DFT results

CoPd2Ni5 in Cmmm | PET-OMat-S (machine-learned potential) | polycrystalline shear modulus in the Voigt-Reuss-Hill approximation: 78.42 GPa | Hill Young's modulus EH: 205.3 GPa | Poisson's ratio νH in the Hill approximation: 0.309 | longitudinal sound velocity vl (polycrystalline): 5.387 km s⁻¹ | polycrystalline transverse sound velocity: 2.832 km s⁻¹ | Debye temperature from elastic constants: 411.9 K
SrCaO4 in C2/m | r2SCAN meta-GGA | polycrystalline shear modulus in the Voigt-Reuss-Hill approximation: 35.73 GPa | Hill Young's modulus EH: 93.26 GPa | Poisson's ratio νH in the Hill approximation: 0.305 | longitudinal sound velocity vl (polycrystalline): 5.761 km s⁻¹ | polycrystalline transverse sound velocity: 3.052 km s⁻¹
Ti2In3 in Fdd2 | PET-OMat-S (machine-learned potential) | polycrystalline shear modulus in the Voigt-Reuss-Hill approximation: 29.90 GPa | Hill Young's modulus EH: 79.52 GPa | Poisson's ratio νH in the Hill approximation: 0.330 | longitudinal sound velocity vl (polycrystalline): 4.064 km s⁻¹ | polycrystalline transverse sound velocity: 2.049 km s⁻¹ | Debye temperature from elastic constants: 249.8 K
Cs2NaP in P63/mmc, on the lattice of Rb2NaP | r2SCAN meta-GGA | polycrystalline shear modulus in the Voigt-Reuss-Hill approximation: 11.85 GPa | Hill Young's modulus EH: 30.85 GPa | single-crystal elastic constant C11: 39.29 GPa | single-crystal elastic constant C12: 20.28 GPa | single-crystal elastic constant C13: 18.19 GPa
HgFeRh4Al2 in P4/mmm | MACE-MPA-0 (machine-learned potential) | polycrystalline shear modulus in the Voigt-Reuss-Hill approximation: 63.99 GPa | Hill Young's modulus EH: 172.4 GPa | single-crystal elastic constant C11: 281.4 GPa | single-crystal elastic constant C12: 119.6 GPa | single-crystal elastic constant C13: 168.0 GPa | single-crystal elastic constant C33: 219.6 GPa
Ba2VInAl2S8 in P-42m, constrained to the Sr2VInAl2S8 lattice | r2SCAN meta-GGA | polycrystalline shear modulus in the Voigt-Reuss-Hill approximation: 19.33 GPa | Hill Young's modulus EH: 51.23 GPa | single-crystal elastic constant C11: 81.65 GPa | single-crystal elastic constant C12: 26.91 GPa | single-crystal elastic constant C13: 28.20 GPa | single-crystal elastic constant C33: 115.2 GPa
HfSc5Ru8In2 in P2/m | MACE-MPA-0 (machine-learned potential) | polycrystalline shear modulus in the Voigt-Reuss-Hill approximation: 65.33 GPa | Hill Young's modulus EH: 170.2 GPa | Poisson's ratio νH in the Hill approximation: 0.303 | longitudinal sound velocity vl (polycrystalline): 5.079 km s⁻¹ | polycrystalline transverse sound velocity: 2.702 km s⁻¹ | Debye temperature from elastic constants: 351.5 K
W3Ru4Ti in I4/mmm | PET-OMat-S (machine-learned potential) | polycrystalline shear modulus in the Voigt-Reuss-Hill approximation: 80.91 GPa | Hill Young's modulus EH: 220.3 GPa | single-crystal elastic constant C11: 339.6 GPa | single-crystal elastic constant C12: 208.8 GPa | single-crystal elastic constant C13: 238.7 GPa | single-crystal elastic constant C33: 335.9 GPa
In2ZnTe2 in P21/m | PET-OMAD-S (machine-learned potential) | polycrystalline shear modulus in the Voigt-Reuss-Hill approximation: 13.73 GPa | Hill Young's modulus EH: 37.00 GPa | Poisson's ratio νH in the Hill approximation: 0.347 | longitudinal sound velocity vl (polycrystalline): 2.990 km s⁻¹ | polycrystalline transverse sound velocity: 1.447 km s⁻¹ | Debye temperature from elastic constants: 159.7 K
HgZn6Te7 in I-4m2 | MACE-MPA-0 (machine-learned potential) | polycrystalline shear modulus in the Voigt-Reuss-Hill approximation: 19.11 GPa | Hill Young's modulus EH: 50.06 GPa | single-crystal elastic constant C11: 74.69 GPa | single-crystal elastic constant C12: 20.30 GPa | single-crystal elastic constant C13: 36.10 GPa | single-crystal elastic constant C33: 59.76 GPa
Rb2Na2Ag2SbP in Pm | PET-MAD-S 1.6+D3(BJ) (machine-learned potential) | polycrystalline shear modulus in the Voigt-Reuss-Hill approximation: 9.65 GPa | Hill Young's modulus EH: 25.78 GPa | Poisson's ratio νH in the Hill approximation: 0.336 | longitudinal sound velocity vl (polycrystalline): 2.999 km s⁻¹ | polycrystalline transverse sound velocity: 1.492 km s⁻¹ | Debye temperature from elastic constants: 164.1 K
HfTiSi in P4/nmm | MACE-MPA-0 (machine-learned potential) | polycrystalline shear modulus in the Voigt-Reuss-Hill approximation: 57.76 GPa | Hill Young's modulus EH: 151.6 GPa | single-crystal elastic constant C11: 167.1 GPa | single-crystal elastic constant C12: 127.7 GPa | single-crystal elastic constant C13: 80.13 GPa | single-crystal elastic constant C33: 319.7 GPa
Pb2CdTe3 in I4/mmm | SevenNet-0 (machine-learned potential) | polycrystalline shear modulus in the Voigt-Reuss-Hill approximation: 10.75 GPa | Hill Young's modulus EH: 28.70 GPa | single-crystal elastic constant C11: 53.70 GPa | single-crystal elastic constant C12: 29.85 GPa | single-crystal elastic constant C13: 3.82 GPa | single-crystal elastic constant C33: 77.37 GPa
Ta5V4Co in P4/mmm | PET-OMat-S (machine-learned potential) | polycrystalline shear modulus in the Voigt-Reuss-Hill approximation: 38.50 GPa | Hill Young's modulus EH: 107.8 GPa | single-crystal elastic constant C11: 242.5 GPa | single-crystal elastic constant C12: 160.7 GPa | single-crystal elastic constant C13: 143.7 GPa | single-crystal elastic constant C33: 249.7 GPa
Au2Ag3 in P2/m | SevenNet-l3i5 (machine-learned potential) | polycrystalline shear modulus in the Voigt-Reuss-Hill approximation: 19.93 GPa | Hill Young's modulus EH: 56.37 GPa | structural energy difference relative to the R-3m form: 0.09 meV atom⁻¹ | Poisson's ratio νH in the Hill approximation: 0.414 | longitudinal sound velocity vl (polycrystalline): 3.219 km s⁻¹ | polycrystalline transverse sound velocity: 1.230 km s⁻¹
Ta3VAu2 in P1 | PET-MAD-S 1.6 (machine-learned potential) | polycrystalline shear modulus in the Voigt-Reuss-Hill approximation: 56.82 GPa | Hill Young's modulus EH: 153.9 GPa | Poisson's ratio νH in the Hill approximation: 0.355 | longitudinal sound velocity vl (polycrystalline): 3.951 km s⁻¹ | polycrystalline transverse sound velocity: 1.876 km s⁻¹ | Debye temperature from elastic constants: 244.7 K